Calculated properties

InGeTe₃ (space group P2₁/m) / DFT-HSE06 / N(E) within ~0.2 eV of EF 0.232 states/eV per atom
CoAgAl₂ (space group Fm3̄m), (110)-oriented surface, 6.4 Å slab / DFT-r2SCAN / N(E) within ~0.2 eV of EF 0.534 states/eV per atom
La2CrGa6 (space group Fm-3m), (110) surface, 6.3 Å film / DFT-r2SCAN (remark: not the ground state) / N(E) within ~0.2 eV of EF 0.468 states/eV per atom / spin polarization P close to the Fermi level 9.78 % / maximum local spin moment 3.822 μ_B
zirconium monogermanide (space group Cmcm) / PET-MAD-S 1.6 (machine-learned potential) / volume 18.9 Å^3/atom